When CsCl-type OsSi (r2SCAN structure) is calculated with r2SCAN + spin-orbit coupling, the Sharvin conductance per unit area through the (001) plane is 0.349 ×10¹⁵ S/m², the Sharvin conductance per unit area through the (110) plane is 0.333 ×10¹⁵ S/m² and the Sharvin conductance per unit area through the (111) plane is 0.332 ×10¹⁵ S/m².

When ε-HfH2 [I4/mmm] (r2SCAN structure) is calculated with LAK, the Sharvin conductance per unit area through the (001) plane is 0.407 ×10¹⁵ S/m², the Sharvin conductance per unit area through the (100) plane is 0.410 ×10¹⁵ S/m², the Sharvin conductance per unit area through the (110) plane is 0.393 ×10¹⁵ S/m², the Sharvin conductance per unit area through the (101) plane is 0.409 ×10¹⁵ S/m² and the Sharvin conductance per unit area through the (111) plane is 0.405 ×10¹⁵ S/m².

We ran r2SCAN meta-GGA on Mo3Sb7 [Im-3m] (r2SCAN structure) and found that its Sharvin conductance per unit area through the (001) plane is 0.318 ×10¹⁵ S/m², its Sharvin conductance per unit area through the (110) plane is 0.332 ×10¹⁵ S/m² and its Sharvin conductance per unit area through the (111) plane is 0.335 ×10¹⁵ S/m².

We ran r2SCAN + spin-orbit coupling on Mo2NiB2 [Immm] (r2SCAN structure, axes a < b < c) and found that its Sharvin conductance per unit area through the (111) plane is 0.420 ×10¹⁵ S/m².

When AgLi [I4$_{1}$/amd] (r2SCAN structure) is calculated with r2SCAN meta-GGA (remark: the lattice has imaginary phonons at 295 K in one or more functionals), the Sharvin conductance per unit area through the (001) plane is 0.715 ×10¹⁵ S/m², the Sharvin conductance per unit area through the (100) plane is 0.671 ×10¹⁵ S/m², the Sharvin conductance per unit area through the (110) plane is 0.718 ×10¹⁵ S/m², the Sharvin conductance per unit area through the (101) plane is 0.702 ×10¹⁵ S/m² and the Sharvin conductance per unit area through the (111) plane is 0.689 ×10¹⁵ S/m².

When LiIrAl2 [Fm-3m] (r2SCAN structure) is calculated with r2SCAN + spin-orbit coupling, the Sharvin conductance per unit area through the (001) plane is 0.839 ×10¹⁵ S/m², the Sharvin conductance per unit area through the (110) plane is 0.840 ×10¹⁵ S/m² and the Sharvin conductance per unit area through the (111) plane is 0.834 ×10¹⁵ S/m².

We ran LAK on TlTe [I4/mcm] (r2SCAN structure) (remark: without dispersion, so weakly bound layers or chains may lie too far apart) and found that its Sharvin conductance per unit area through the (001) plane is 0.217 ×10¹⁵ S/m², its Sharvin conductance per unit area through the (100) plane is 0.0681 ×10¹⁵ S/m², its Sharvin conductance per unit area through the (110) plane is 0.0662 ×10¹⁵ S/m², its Sharvin conductance per unit area through the (101) plane is 0.200 ×10¹⁵ S/m² and its Sharvin conductance per unit area through the (111) plane is 0.187 ×10¹⁵ S/m².

When CuAuSn [I4/mmm] (r2SCAN structure) is calculated with DFT (PBEsol), the Sharvin conductance per unit area through the (001) plane is 0.537 ×10¹⁵ S/m², the Sharvin conductance per unit area through the (100) plane is 0.757 ×10¹⁵ S/m², the Sharvin conductance per unit area through the (110) plane is 0.730 ×10¹⁵ S/m², the Sharvin conductance per unit area through the (101) plane is 0.757 ×10¹⁵ S/m² and the Sharvin conductance per unit area through the (111) plane is 0.733 ×10¹⁵ S/m².

When fcc Ir [Fm-3m] is calculated with DFT (PBEsol) (remark: not checked against measurements), the Sharvin conductance per unit area through the (001) plane is 2.05 ×10¹⁵ S/m², the Sharvin conductance per unit area through the (110) plane is 2.04 ×10¹⁵ S/m², the Sharvin conductance per unit area through the (111) plane is 1.93 ×10¹⁵ S/m² and the mean ballistic G/A, averaged over all planes is 2.04 ×10¹⁵ S/m².

When ReNbSi [Ima2] (r2SCAN structure, axes c < a < b) is calculated with r2SCAN meta-GGA, the Sharvin conductance per unit area through the (111) plane is 0.204 ×10¹⁵ S/m².

When Rh$_{5}$Ca$_{2}$B$_{4}$ [Fmmm] (r2SCAN structure, axes a < b < c) is calculated with r2SCAN + spin-orbit coupling, the Sharvin conductance per unit area through the (001) plane is 0.414 ×10¹⁵ S/m², the Sharvin conductance per unit area through the (100) plane is 0.408 ×10¹⁵ S/m², the Sharvin conductance per unit area through the (010) plane is 0.359 ×10¹⁵ S/m², the Sharvin conductance per unit area through the (110) plane is 0.403 ×10¹⁵ S/m², the Sharvin conductance per unit area through the (101) plane is 0.410 ×10¹⁵ S/m² and the Sharvin conductance per unit area through the (011) plane is 0.408 ×10¹⁵ S/m².

When Rh$_{5}$Ge$_{3}$ [Pbam] (r2SCAN structure, axes c < a < b) is calculated with HSE06 hybrid DFT, the Sharvin conductance per unit area through the (111) plane is 0.390 ×10¹⁵ S/m².

We ran r2SCAN meta-GGA on BiSnK$_{2}$ [Pbcm] (r2SCAN structure, axes c < a < b) (remark: without dispersion, so weakly bound layers or chains may lie too far apart) and found that its Sharvin conductance per unit area through the (001) plane is 0.167 ×10¹⁵ S/m², its Sharvin conductance per unit area through the (100) plane is 0.0214 ×10¹⁵ S/m², its Sharvin conductance per unit area through the (010) plane is 0.0214 ×10¹⁵ S/m², its Sharvin conductance per unit area through the (110) plane is 0.0232 ×10¹⁵ S/m², its Sharvin conductance per unit area through the (101) plane is 0.123 ×10¹⁵ S/m² and its Sharvin conductance per unit area through the (011) plane is 0.152 ×10¹⁵ S/m².

We ran r2SCAN meta-GGA on Zr5Pt3 [P63/mcm] (r2SCAN structure) and found that its Sharvin conductance per unit area through the (0001) plane is 0.547 ×10¹⁵ S/m², its Sharvin conductance per unit area through the (10$\bar{1}$0) plane is 0.278 ×10¹⁵ S/m², its Sharvin conductance per unit area through the (11$\bar{2}$0) plane is 0.280 ×10¹⁵ S/m² and its Sharvin conductance per unit area through the (10$\bar{1}$1) plane is 0.492 ×10¹⁵ S/m².

When Cu$_{6}$Sr$_{2}$P$_{5}$ [I4/mmm] (r2SCAN structure) is calculated with r2SCAN + spin-orbit coupling, the Sharvin conductance per unit area through the (001) plane is 0.192 ×10¹⁵ S/m², the Sharvin conductance per unit area through the (100) plane is 0.262 ×10¹⁵ S/m², the Sharvin conductance per unit area through the (110) plane is 0.253 ×10¹⁵ S/m², the Sharvin conductance per unit area through the (101) plane is 0.262 ×10¹⁵ S/m² and the Sharvin conductance per unit area through the (111) plane is 0.253 ×10¹⁵ S/m².

We ran HSE06 hybrid DFT on Sn$_{2}$Lu [Cmcm] (r2SCAN structure, axes c < a < b) and found that its Sharvin conductance per unit area through the (001) plane is 0.586 ×10¹⁵ S/m², its Sharvin conductance per unit area through the (100) plane is 0.492 ×10¹⁵ S/m², its Sharvin conductance per unit area through the (010) plane is 0.416 ×10¹⁵ S/m², its Sharvin conductance per unit area through the (110) plane is 0.486 ×10¹⁵ S/m², its Sharvin conductance per unit area through the (101) plane is 0.525 ×10¹⁵ S/m² and its Sharvin conductance per unit area through the (011) plane is 0.585 ×10¹⁵ S/m².

When PdP$_{3}$ [Im$\bar{3}$] (r2SCAN structure) is calculated with r2SCAN + spin-orbit coupling, the Sharvin conductance per unit area through the (001) plane is 0.297 ×10¹⁵ S/m², the Sharvin conductance per unit area through the (110) plane is 0.297 ×10¹⁵ S/m² and the Sharvin conductance per unit area through the (111) plane is 0.299 ×10¹⁵ S/m².

We ran LAK on PdGa [P213] (r2SCAN structure) and found that its Sharvin conductance per unit area through the (001) plane is 0.483 ×10¹⁵ S/m², its Sharvin conductance per unit area through the (110) plane is 0.459 ×10¹⁵ S/m² and its Sharvin conductance per unit area through the (111) plane is 0.480 ×10¹⁵ S/m².

We ran r2SCAN meta-GGA on LuSi [Cmcm] (r2SCAN structure, axes c < a < b) and found that its Sharvin conductance per unit area through the (111) plane is 0.573 ×10¹⁵ S/m².

When InPd$_{2}$ [Pnma] (r2SCAN structure, axes b < a < c) is calculated with r2SCAN meta-GGA, the Sharvin conductance per unit area through the (111) plane is 0.594 ×10¹⁵ S/m².

We ran DFT (PBEsol) on Ru$_{2}$CsAs$_{2}$ [I4/mmm] (r2SCAN structure) and found that its Sharvin conductance per unit area through the (001) plane is 0.145 ×10¹⁵ S/m², its Sharvin conductance per unit area through the (100) plane is 0.408 ×10¹⁵ S/m², its Sharvin conductance per unit area through the (110) plane is 0.412 ×10¹⁵ S/m², its Sharvin conductance per unit area through the (101) plane is 0.401 ×10¹⁵ S/m² and its Sharvin conductance per unit area through the (111) plane is 0.410 ×10¹⁵ S/m².

When Nb5B6 [Cmmm] (r2SCAN structure, axes a < c < b) is calculated with LAK, the Sharvin conductance per unit area through the (111) plane is 0.584 ×10¹⁵ S/m².

We ran LAK on AlHf$_{3}$N [Cmcm] (r2SCAN structure, axes a < c < b) and found that its Sharvin conductance per unit area through the (111) plane is 0.678 ×10¹⁵ S/m².

When HgCa$_{2}$ [Pnma] (r2SCAN structure, axes b < a < c) is calculated with DFT (PBEsol), the Sharvin conductance per unit area through the (111) plane is 0.386 ×10¹⁵ S/m².